Calculated properties

Formula & Space group & Theory & Reflectance (450 nm) [%] & Reflectance (550 nm) [%] & Reflectance (633 nm) [%] & Reflectance (650 nm) [%] \\
\hline
Ca3Ga4Al7 & C2/m & DFT (r2SCAN) & 65 & 63 & 62 & 61 \\